Formula & Symmetry & Theory & Result \\
\hline
In$_3$AlO$_6$ & R-3 & DFT-r2SCAN & average phonon frequency of the In atoms 179 1/cm; average phonon frequency of the Al atoms 397 1/cm; average phonon frequency of the O atoms 452 1/cm \\
BeGeP$_2$ & I-42d & DFT-r2SCAN & average phonon frequency of the Be atoms 512 1/cm; average phonon frequency of the Ge atoms 205 1/cm; average phonon frequency of the P atoms 319 1/cm \\
BaPd(SeO$_3$)$_2$ & C2/c & DFT-r2SCAN & average phonon frequency of the Ba atoms 90 1/cm; average phonon frequency of the Pd atoms 189 1/cm; average phonon frequency of the Se atoms 243 1/cm; average phonon frequency of the O atoms 425 1/cm \\
SrGd2O4 & Fd-3m & DFT-r2SCAN & average phonon frequency of the Sr atoms 143 1/cm; average phonon frequency of the Gd atoms 138 1/cm; average phonon frequency of the O atoms 364 1/cm \\